Relaxed structures from a DFT study of these cases:
- an O vacancy with added Cl near the interface of Al2O3 on cation-terminated In0.5Ga0.5As(001)
- an O vacancy near the interface of Al2O3 on cation-terminated In0.5Ga0.5As(001)

They can include metastable forms and reference structures, such as a clean host or a free molecule. Learned potentials proposed many of the starting structures, and made any amorphous part.

A periodic cell (Al58As48ClGa28H2In28O97, charge -1), relaxed in r2SCAN:
262
Lattice="11.849 0 0 0 11.7451 0 0.4268 0.5867 31.418" pbc="T T T"
In 6.544 5.612 0.036
In 0.482 0.089 0.103
Ga 9.088 3.096 0.076
O 7.903 10.616 0.11
Ga 2.679 3.289 0.24
In 11.438 6.607 0.303
In 6.145 0.068 0.428
Ga 8.983 9.282 0.841
Ga 2.935 9.178 0.893
As 4.391 4.737 1.514
As 10.26 4.69 1.645
As 7.654 1.808 1.659
As 7.55 7.474 1.746
As 1.7 1.673 1.839
As 1.564 7.476 1.847
As 10.556 10.774 1.899
As 4.458 10.645 2.016
In 0.067 3.231 3.135
In 5.942 3.28 3.092
Ga 9.038 0.376 3.24
Ga 3.126 6.088 3.204
Ga 8.907 6.079 3.244
In 6.031 8.976 3.304
In 0.101 9.123 3.345
Ga 3.037 0.36 3.411
As 1.71 4.648 4.645
As 7.662 10.557 4.643
As 4.486 1.813 4.733
As 10.333 1.85 4.722
As 7.544 4.646 4.697
As 4.359 7.603 4.739
As 10.316 7.575 4.685
As 1.711 10.565 4.803
In 0.123 6.144 6.143
In 6.066 0.268 6.163
In 11.919 0.333 6.19
Ga 3.067 3.239 6.18
Ga 8.953 3.249 6.198
In 6.008 6.157 6.194
Ga 3.053 9.1 6.247
Ga 8.987 9.09 6.155
As 1.699 1.785 7.647
As 10.349 4.706 7.633
As 7.61 7.654 7.635
As 10.335 10.566 7.626
As 7.625 1.76 7.655
As 4.416 4.692 7.657
As 1.677 7.622 7.658
As 4.443 10.58 7.651
Ga 3.066 0.311 9.116
Ga 8.991 0.291 9.12
In 6.034 3.239 9.138
In 11.943 3.245 9.138
Ga 3.065 6.168 9.117
Ga 8.994 6.186 9.101
In 6.018 9.111 9.146
In 11.919 9.103 9.125
As 4.445 1.765 10.586
As 10.352 1.758 10.59
As 1.693 4.74 10.58
As 7.626 4.747 10.582
As 4.435 7.604 10.586
As 10.341 7.621 10.597
As 1.677 10.588 10.556
As 7.619 10.59 10.585
Ga 3.091 3.282 12.016
Ga 9 3.273 12.044
Ga 3.029 9.085 11.995
Ga 8.939 9.077 12.047
In 6.068 0.337 12.097
In 11.941 0.287 12.091
In 6.063 6.205 12.136
In 11.975 6.198 12.111
As 1.737 1.819 13.441
As 4.439 10.505 13.406
As 7.639 1.867 13.542
As 4.422 4.729 13.539
As 10.377 4.704 13.537
As 10.287 10.53 13.482
As 1.697 7.708 13.565
As 7.62 7.701 13.63
Ga 3.115 0.276 14.781
Ga 8.971 0.291 14.941
In 12.004 3.229 14.995
Ga 9.041 6.178 15.047
Ga 3.139 6.277 15.034
In 11.818 9.083 15.042
In 5.999 3.289 15.076
In 5.894 9.134 15.108
As 1.644 10.717 16.244
As 4.52 1.529 16.354
As 10.507 1.566 16.356
As 1.759 4.744 16.419
As 7.386 10.874 16.443
As 7.677 4.72 16.514
As 10.332 7.638 16.637
As 4.551 7.508 16.666
Ga 2.798 8.982 17.499
Ga 3.04 2.973 17.57
Ga 9.159 3.095 17.663
Ga 8.387 9.102 17.744
In 0.478 0.511 18.044
In 12.089 6.14 18.082
In 7.229 6.8 18.128
O 1.45 7.87 18.227
In 6.074 0.603 18.459
O 8.123 1.869 18.636
O 1.6 2.232 18.606
H 10.169 3.848 18.581
O 4.338 3.357 18.862
O 2.58 10.003 19.136
O 8.492 10.24 19.356
O 4.061 0.771 19.551
Al 4.826 4.865 19.647
O 3.456 5.886 19.622
Cl 9.289 6.286 19.683
Al 1.184 8.737 19.724
O 0.708 4.799 19.773
O 6.135 6.072 19.784
O 5.551 10.359 19.817
O 11.35 9.391 19.85
O 11.529 11.854 19.942
Al 1.186 3.133 20.046
Al 10.11 10.694 20.12
Al 3.831 10.837 20.096
Al 8.298 1.739 20.363
Al 4.351 2.292 20.489
O 6.555 1.421 20.581
O 12.032 7.253 20.631
Al 7.098 10.026 20.583
O 11.516 2.605 20.809
O 5.382 3.792 20.998
Al 3.186 6.816 20.996
O 2.424 8.36 21.002
O 9.456 0.581 21.121
O 2.702 3.127 21.103
Al 0.49 5.7 21.246
O 8.645 3.274 21.303
Al 6.26 6.833 21.377
O 7.176 8.379 21.355
Al 10.966 8.468 21.416
Al 11.423 0.922 21.605
O 9.572 9.731 21.586
O 3.145 10.718 21.832
Al 10.367 3.42 21.901
Al 6.933 3.813 21.861
O 4.609 6.943 22.034
O 7.258 11.145 21.982
O 4.426 1.269 22.078
O 2.131 5.75 22.075
O 11.019 5.032 22.248
Al 6.14 0.826 22.314
O 1.278 1.043 22.314
O 6.996 5.527 22.372
O 0.379 9.152 22.525
Al 2.202 9.298 22.503
Al 2.852 4.142 22.557
O 9.924 7.493 22.561
Al 8.492 8.577 22.637
Al 2.944 0.527 22.708
Al 9.047 11.305 22.766
O 6.723 2.507 23.008
O 10.931 11.493 23.008
O 10.963 2.365 23.215
O 4.188 4.713 23.545
Al 10.294 6.092 23.531
O 1.482 3.772 23.654
Al 3.812 6.568 23.725
O 2.913 8.126 23.684
O 8.838 1.023 23.848
Al 1.002 2.055 23.78
O 7.596 7.674 23.943
O 8.689 9.903 23.86
Al 11.848 10.271 23.86
Al 7.291 5.975 24.07
O 8.974 5.171 24.244
O 1.795 10.332 24.17
O 6.165 12.158 24.246
O 2.796 1.381 24.28
Al 7.34 1.704 24.421
O 11.758 6.402 24.497
Al 10.268 1.612 24.84
Al 1.135 5.131 24.789
O 5.247 6.725 24.757
O 12.058 1.38 25.187
Al 4.985 4.718 25.202
O 6.771 4.705 25.176
O 2.675 5.837 25.223
Al 8.183 8.9 25.208
Al 2.413 8.981 25.151
O 11.06 9.554 25.274
O 6.347 9.518 25.414
O 9.494 7.548 25.614
Al 8.527 4.083 25.686
Al 3.689 1.484 25.819
O 10.231 3.308 25.78
Al 11.411 7.784 25.773
Al 6.064 11.227 25.756
O 7.836 2.439 25.897
O 4.581 3.069 25.914
Al 5.399 8.119 25.895
O 9.737 12.2 26.237
O 1.011 4.287 26.34
O 1.268 8.275 26.27
O 3.743 8.703 26.268
O 4.562 11.812 26.442
Al 10.28 10.482 26.716
Al 0.732 1.013 26.801
O 8.593 9.665 26.78
O 4.52 5.359 26.923
Al 2.623 5.06 27.029
O 2.385 1.472 27.064
Al 11.391 3.622 27.103
O 11.147 6.527 27.092
Al 9.384 6.606 27.094
O 6.562 7.437 27.093
O 12.093 11.153 27.095
O 6.932 12.009 27.148
O 8.68 5.013 27.225
Al 8.436 1.249 27.304
Al 2.615 8.048 27.641
Al 4.851 3.648 27.704
O 11.543 2.014 27.856
O 1.927 6.399 28
Al 7.625 8.792 28.092
O 3.1 3.764 28.199
Al 5.579 6.316 28.158
O 10.841 9.391 28.211
Al 5.434 12.077 28.308
O 4.914 2.058 28.399
O 8.628 2.636 28.439
O 6.227 4.604 28.492
Al 12.118 6.152 28.483
O 8.862 7.413 28.511
O 4.159 7.522 28.482
O 6.064 9.674 28.482
Al 12.234 10.348 28.626
Al 3.081 1.908 28.711
Al 7.96 4.2 28.707
O 11.726 4.442 28.703
O 1.979 9.482 28.723
O 9.26 12.033 28.787
O 3.724 11.859 29.087
Al 10.648 1.278 29.238
Al 10.005 8.437 29.479
Al 5.201 8.54 29.476
O 8.459 9.479 29.55
O 11.449 7.147 29.706
O 6.216 7.102 29.76
Al 3.046 10.456 29.777
Al 8.092 11.148 29.77
O 11.782 11.681 29.753
O 6.533 12.016 29.797
O 1.717 2.067 29.882
Al 0.64 3.476 30.017
O 8.324 4.716 30.415
O 10.883 2.603 30.538
O 4.197 9.375 30.619
H 4.134 3.216 30.681
O 1.499 4.596 31.046
O 10.481 8.808 31.188
O 2.179 10.788 31.265

A periodic cell (Al58As48ClGa28H2In28O97, net moment 1 μB), relaxed in r2SCAN:
262
Lattice="11.849 0 0 0 11.7451 0 0.4268 0.5867 31.418" pbc="T T T"
In 6.545 5.614 0.034
In 0.484 0.087 0.103
Ga 9.088 3.097 0.076
O 7.909 10.616 0.113
Ga 2.679 3.289 0.238
In 11.441 6.607 0.302
In 6.15 0.066 0.432
Ga 8.989 9.282 0.843
Ga 2.937 9.175 0.892
As 4.396 4.734 1.516
As 10.266 4.689 1.646
As 7.66 1.806 1.664
As 7.557 7.472 1.747
As 1.707 1.67 1.839
As 1.569 7.472 1.85
As 10.562 10.773 1.903
As 4.462 10.641 2.016
In 0.075 3.23 3.129
In 5.948 3.279 3.091
Ga 9.046 0.375 3.241
Ga 3.134 6.086 3.204
Ga 8.914 6.076 3.242
In 6.038 8.974 3.3
In 0.109 9.121 3.345
Ga 3.045 0.358 3.409
As 1.719 4.644 4.646
As 7.671 10.552 4.645
As 4.495 1.811 4.735
As 10.344 1.85 4.723
As 7.553 4.644 4.699
As 4.37 7.602 4.741
As 10.323 7.574 4.688
As 1.721 10.563 4.805
In 0.134 6.143 6.136
In 6.076 0.266 6.157
In 11.931 0.333 6.185
Ga 3.077 3.236 6.179
Ga 8.964 3.249 6.194
In 6.021 6.158 6.19
Ga 3.066 9.098 6.243
Ga 8.997 9.087 6.154
As 10.362 4.706 7.635
As 7.625 7.649 7.645
As 10.349 10.566 7.627
As 1.71 1.78 7.653
As 7.637 1.757 7.654
As 4.428 4.694 7.656
As 1.69 7.619 7.657
As 4.456 10.578 7.654
Ga 3.08 0.307 9.114
Ga 9.004 0.29 9.112
In 6.047 3.241 9.125
In 11.954 3.244 9.132
Ga 3.077 6.167 9.109
Ga 9.016 6.184 9.103
In 6.03 9.109 9.141
In 11.935 9.102 9.114
As 4.458 1.77 10.583
As 10.366 1.755 10.594
As 1.705 4.739 10.581
As 7.645 4.737 10.584
As 4.441 7.604 10.591
As 10.371 7.622 10.606
As 1.691 10.579 10.562
As 7.638 10.586 10.583
Ga 3.097 3.279 12.005
Ga 9.018 3.267 12.043
Ga 3.04 9.081 12
Ga 8.968 9.085 12.035
In 6.088 0.343 12.074
In 11.96 0.287 12.083
In 6.08 6.203 12.114
In 12.005 6.197 12.117
As 1.747 1.821 13.447
As 4.448 10.524 13.392
As 7.662 1.848 13.549
As 4.449 4.718 13.526
As 10.398 4.704 13.54
As 10.309 10.535 13.494
As 1.727 7.7 13.608
As 7.643 7.7 13.608
Ga 3.123 0.278 14.778
Ga 9.012 0.301 14.958
In 12.013 3.225 14.998
Ga 3.182 6.234 15.033
Ga 9.035 6.167 15.017
In 5.957 9.183 15.044
In 5.993 3.25 15.054
In 11.824 9.087 15.057
As 1.651 10.724 16.249
As 4.53 1.508 16.364
As 10.521 1.59 16.4
As 1.802 4.724 16.415
As 7.68 4.693 16.466
As 7.402 10.877 16.466
As 4.605 7.598 16.634
As 10.339 7.585 16.657
Ga 2.822 9.024 17.525
Ga 3.054 2.946 17.591
Ga 9.152 3.112 17.701
Ga 8.549 9.148 17.711
In 7.045 6.736 18.015
In 0.492 0.505 18.073
In 0.341 6.128 18.092
O 1.472 7.896 18.214
In 6.059 0.611 18.487
O 8.114 1.873 18.646
O 1.602 2.233 18.616
H 10.091 3.938 18.635
O 4.344 3.35 18.874
O 2.581 10.02 19.149
O 8.506 10.213 19.338
O 4.049 0.777 19.558
O 3.413 5.883 19.612
Cl 9.087 6.57 19.615
Al 4.782 4.857 19.678
Al 1.17 8.746 19.719
O 0.693 4.789 19.775
O 6.079 6.081 19.768
O 11.341 9.399 19.837
O 5.556 10.375 19.802
O 11.54 11.857 19.964
Al 1.184 3.126 20.062
Al 10.113 10.71 20.138
Al 3.832 10.848 20.114
Al 8.282 1.745 20.377
Al 4.353 2.286 20.515
O 6.533 1.432 20.585
O 11.987 7.235 20.583
Al 7.098 10.028 20.585
O 11.507 2.608 20.811
O 5.365 3.798 21.02
Al 3.162 6.81 20.998
O 2.393 8.35 20.995
O 9.444 0.579 21.11
O 2.7 3.131 21.109
Al 0.467 5.698 21.247
O 8.633 3.284 21.304
Al 6.244 6.838 21.368
O 7.14 8.394 21.365
Al 10.943 8.462 21.401
Al 11.424 0.932 21.628
O 9.555 9.728 21.576
O 3.142 10.707 21.835
Al 10.356 3.416 21.911
Al 6.92 3.818 21.879
O 4.589 6.933 22.023
O 7.255 11.154 21.972
O 4.417 1.252 22.089
O 2.104 5.746 22.069
O 10.986 5.039 22.233
Al 6.132 0.823 22.333
O 1.28 1.045 22.321
O 6.985 5.538 22.364
O 9.905 7.486 22.543
O 0.36 9.135 22.512
Al 2.185 9.29 22.502
Al 2.835 4.144 22.567
Al 8.475 8.575 22.638
Al 2.936 0.51 22.729
Al 9.04 11.305 22.772
O 6.718 2.503 23.013
O 10.924 11.482 22.995
O 10.958 2.35 23.209
O 4.177 4.713 23.545
Al 10.273 6.098 23.539
O 1.467 3.773 23.657
Al 3.808 6.567 23.735
O 2.904 8.121 23.676
O 8.836 1.025 23.846
Al 1.008 2.051 23.796
O 7.591 7.673 23.942
O 8.681 9.901 23.856
Al 11.833 10.257 23.852
Al 7.266 5.979 24.073
O 8.955 5.167 24.236
O 1.784 10.325 24.152
O 6.167 12.151 24.246
O 2.79 1.376 24.291
Al 7.338 1.701 24.429
O 11.749 6.4 24.488
O 5.252 6.726 24.749
Al 1.125 5.134 24.796
Al 10.261 1.614 24.852
Al 2.407 8.979 25.146
O 12.051 1.377 25.191
Al 4.976 4.705 25.205
O 6.759 4.694 25.168
O 2.669 5.84 25.219
Al 8.179 8.898 25.209
O 11.052 9.551 25.27
O 6.345 9.515 25.412
O 9.492 7.54 25.604
Al 8.52 4.084 25.684
Al 3.684 1.478 25.832
O 10.229 3.312 25.775
Al 11.407 7.782 25.774
Al 6.06 11.222 25.761
O 7.837 2.438 25.901
O 4.575 3.061 25.916
Al 5.397 8.118 25.897
O 9.73 12.198 26.237
O 1.008 4.286 26.343
O 1.264 8.275 26.265
O 3.739 8.7 26.259
O 4.557 11.804 26.441
Al 10.277 10.481 26.719
Al 0.725 1.011 26.808
O 8.592 9.66 26.779
O 4.516 5.356 26.919
Al 2.62 5.057 27.035
O 2.378 1.469 27.071
Al 11.386 3.623 27.107
O 11.144 6.523 27.089
Al 9.38 6.604 27.092
O 6.563 7.433 27.089
O 12.086 11.149 27.094
O 6.928 12.008 27.148
O 8.674 5.011 27.222
Al 8.433 1.246 27.311
Al 2.613 8.048 27.639
Al 4.849 3.644 27.707
O 11.535 2.014 27.857
O 1.924 6.4 27.998
Al 7.623 8.789 28.094
O 3.099 3.761 28.203
Al 5.578 6.313 28.156
O 10.838 9.387 28.211
Al 5.433 12.071 28.316
O 4.912 2.052 28.398
O 8.629 2.635 28.442
O 6.224 4.602 28.49
Al 12.114 6.151 28.483
O 8.861 7.411 28.509
O 4.16 7.522 28.474
O 6.061 9.672 28.477
Al 12.23 10.346 28.627
Al 3.079 1.905 28.717
Al 7.958 4.198 28.709
O 11.724 4.442 28.705
O 1.977 9.48 28.72
O 9.258 12.029 28.787
O 3.723 11.856 29.092
Al 10.644 1.278 29.241
Al 10.004 8.435 29.481
Al 5.199 8.538 29.474
O 8.456 9.475 29.552
O 11.446 7.145 29.706
O 6.215 7.101 29.757
Al 3.043 10.452 29.778
Al 8.095 11.144 29.775
O 11.781 11.681 29.753
O 6.535 12.012 29.801
O 1.714 2.067 29.887
Al 0.638 3.477 30.02
O 8.322 4.715 30.417
O 10.881 2.603 30.541
O 4.195 9.37 30.618
H 4.136 3.221 30.678
O 1.498 4.597 31.05
O 10.485 8.809 31.188
O 2.177 10.783 31.267

A periodic cell (Al58As48ClGa28H2In28O97, charge +1), relaxed in r2SCAN:
262
Lattice="11.849 0 0 0 11.7451 0 0.4268 0.5867 31.418" pbc="T T T"
In 6.563 5.622 0.035
In 0.522 0.065 0.139
Ga 9.1 3.095 0.086
O 7.936 10.608 0.13
Ga 2.703 3.292 0.251
In 11.456 6.612 0.322
In 6.173 0.063 0.439
Ga 2.972 9.162 0.909
Ga 9.017 9.281 0.867
As 4.409 4.756 1.509
As 7.668 1.816 1.665
As 10.272 4.697 1.65
As 7.566 7.485 1.75
As 1.724 1.684 1.853
As 1.583 7.479 1.863
As 10.578 10.788 1.917
As 4.475 10.659 2.018
In 0.089 3.253 3.127
In 5.96 3.302 3.081
Ga 9.059 0.404 3.241
Ga 3.149 6.103 3.205
Ga 8.925 6.097 3.241
In 6.056 9 3.298
In 0.133 9.141 3.349
Ga 3.064 0.382 3.414
As 1.726 4.675 4.644
As 7.679 10.591 4.639
As 4.506 1.85 4.729
As 10.347 1.892 4.718
As 7.555 4.677 4.692
As 4.376 7.639 4.731
As 10.33 7.609 4.679
As 1.73 10.598 4.804
In 6.089 0.314 6.145
In 0.144 6.188 6.122
Ga 9.014 9.137 6.135
In 0.089 0.378 6.165
Ga 3.086 3.276 6.166
Ga 8.97 3.3 6.182
In 6.029 6.204 6.171
Ga 3.08 9.141 6.231
As 1.711 1.829 7.632
As 7.638 1.819 7.642
As 4.427 4.751 7.637
As 10.36 4.769 7.622
As 1.691 7.677 7.641
As 7.629 7.711 7.613
As 4.458 10.638 7.638
As 10.351 10.629 7.614
Ga 3.079 0.368 9.089
Ga 9.01 0.365 9.089
In 6.051 3.313 9.099
In 11.957 3.302 9.095
Ga 3.074 6.226 9.08
Ga 9.017 6.269 9.073
In 6.051 9.183 9.103
In 11.953 9.182 9.089
As 4.444 1.851 10.548
As 1.69 4.808 10.548
As 4.452 7.683 10.537
As 10.369 1.832 10.571
As 7.643 4.829 10.551
As 10.36 7.73 10.573
As 1.691 10.662 10.559
As 7.63 10.679 10.559
Ga 3.072 9.154 11.946
In 6.07 0.439 12.033
Ga 3.075 3.345 11.963
Ga 9.025 3.371 11.987
In 11.975 6.281 12.049
Ga 8.988 9.219 12.006
In 11.952 0.375 12.076
In 6.071 6.296 12.066
As 1.725 1.929 13.445
As 4.439 10.621 13.37
As 7.647 1.978 13.477
As 4.43 4.803 13.465
As 10.379 4.81 13.506
As 1.743 7.756 13.512
As 7.645 7.811 13.543
As 10.289 10.665 13.521
Ga 3.078 0.349 14.75
Ga 8.981 0.522 14.944
Ga 9.033 6.315 14.949
In 11.894 9.149 14.942
In 5.985 3.362 14.978
In 12.03 3.398 14.987
Ga 3.097 6.246 14.951
In 6.066 9.372 14.971
As 1.55 10.869 16.225
As 4.514 1.625 16.285
As 10.459 1.87 16.392
As 7.636 4.861 16.419
As 4.499 7.795 16.401
As 1.798 4.827 16.49
As 10.438 7.622 16.54
As 7.466 11.027 16.462
Ga 9.248 9.648 17.312
Ga 2.772 9.174 17.4
Ga 3.006 2.95 17.606
Ga 9.079 3.333 17.756
In 6.363 6.658 17.812
In 12.029 0.53 18.062
In 0.354 6.229 18.236
O 1.524 7.978 18.188
In 6.07 0.93 18.391
O 10.061 10.843 18.403
O 1.587 2.178 18.59
O 8.036 2.072 18.677
H 9.917 4.22 18.744
O 4.358 3.265 18.894
Cl 7.832 8.491 18.889
O 2.631 10.089 19.089
O 4.146 0.733 19.553
O 3.486 5.838 19.585
Al 1.38 8.931 19.641
Al 4.793 4.737 19.742
O 0.748 4.698 19.762
O 6.15 5.93 19.791
Al 1.184 3.033 20.058
O 11.64 9.413 20.075
O 5.317 10.046 20.057
Al 10.431 10.745 20.113
O 11.83 11.903 20.123
Al 3.793 10.855 20.167
Al 8.307 1.695 20.377
O 11.658 6.978 20.418
O 6.583 1.332 20.624
Al 4.31 2.204 20.576
O 11.508 2.595 20.865
Al 6.732 9.787 20.907
O 9.454 0.483 21.032
Al 3.1 6.709 20.982
O 2.298 8.239 20.98
O 2.705 3.062 21.125
O 5.362 3.684 21.076
Al 0.376 5.572 21.224
O 9.466 9.594 21.294
O 8.637 3.208 21.359
Al 6.168 6.665 21.427
Al 10.977 8.353 21.369
O 7.042 8.2 21.569
Al 11.525 0.929 21.72
O 3.015 10.634 21.83
Al 6.926 3.709 21.933
Al 10.345 3.332 21.989
O 2.025 5.665 22.028
O 4.517 6.801 22.022
O 7.208 11.036 22.024
O 4.395 1.11 22.113
O 10.96 4.946 22.303
Al 6.123 0.751 22.369
O 1.327 1.044 22.431
O 6.964 5.426 22.417
O 9.89 7.371 22.483
Al 2.122 9.184 22.508
Al 2.794 4.094 22.581
Al 8.502 8.443 22.632
O 0.317 8.891 22.638
Al 9.067 11.221 22.681
Al 2.919 12.13 22.83
O 10.953 11.325 22.875
O 6.717 2.399 23.054
O 10.96 2.231 23.243
O 4.146 4.641 23.567
Al 10.262 6.05 23.586
O 1.464 3.723 23.706
O 2.92 8.068 23.668
O 8.871 0.892 23.83
Al 3.797 6.502 23.779
O 8.788 9.791 23.766
Al 1.078 2 23.908
Al 11.807 10.146 23.857
O 7.657 7.591 24.002
Al 7.242 5.919 24.13
O 1.771 10.269 24.129
O 8.945 5.107 24.267
O 6.175 12.066 24.278
O 2.826 1.295 24.376
Al 7.385 1.579 24.441
O 11.752 6.351 24.513
O 5.294 6.672 24.719
Al 1.127 5.098 24.831
Al 10.26 1.562 24.903
Al 2.43 8.935 25.14
O 12.056 1.313 25.243
Al 4.978 4.609 25.221
O 6.755 4.613 25.206
O 2.67 5.823 25.222
Al 8.249 8.855 25.194
O 11.062 9.517 25.314
O 6.397 9.467 25.385
O 9.547 7.491 25.608
Al 8.539 4.028 25.71
O 10.266 3.279 25.797
Al 11.436 7.739 25.8
Al 6.083 11.153 25.805
Al 3.716 1.411 25.911
O 7.91 2.36 25.872
Al 5.438 8.074 25.873
O 4.59 2.995 25.953
O 3.773 8.648 26.235
O 1.291 8.243 26.268
O 9.744 12.151 26.269
O 1.04 4.241 26.373
O 4.579 11.726 26.494
O 8.617 9.622 26.768
Al 10.305 10.444 26.758
Al 0.742 0.967 26.863
O 4.519 5.311 26.913
O 2.395 1.425 27.125
Al 11.412 3.588 27.14
Al 2.636 5.018 27.072
O 11.173 6.485 27.116
Al 9.408 6.565 27.105
O 6.578 7.391 27.082
O 12.106 11.106 27.134
O 8.685 4.98 27.233
O 6.952 11.97 27.165
Al 8.45 1.207 27.345
Al 2.636 8.016 27.643
Al 4.864 3.606 27.74
O 11.546 1.978 27.892
O 1.939 6.372 28.013
Al 7.633 8.759 28.089
O 3.121 3.729 28.239
Al 5.587 6.289 28.156
O 10.85 9.356 28.238
Al 5.451 12.017 28.344
O 4.93 2.007 28.415
O 8.577 2.614 28.441
O 6.059 9.651 28.445
O 6.222 4.585 28.509
Al 12.134 6.123 28.52
O 8.875 7.388 28.507
O 4.176 7.492 28.475
Al 7.955 4.185 28.726
O 11.745 4.412 28.73
O 2.001 9.441 28.733
Al 0.401 10.301 28.666
Al 3.101 1.871 28.768
O 9.286 12.018 28.821
O 3.74 11.828 29.132
Al 10.689 1.233 29.291
Al 10.005 8.407 29.5
Al 5.214 8.52 29.468
O 8.455 9.451 29.55
O 6.244 7.094 29.744
O 11.45 7.121 29.729
Al 3.058 10.417 29.799
Al 8.12 11.122 29.799
O 11.814 11.64 29.789
O 6.553 11.967 29.817
O 1.725 2.042 29.92
Al 0.652 3.455 30.054
O 8.336 4.712 30.423
O 10.893 2.584 30.562
O 4.221 9.342 30.628
H 4.153 3.202 30.696
O 1.519 4.591 31.058
O 10.497 8.807 31.197
O 2.192 10.749 31.285
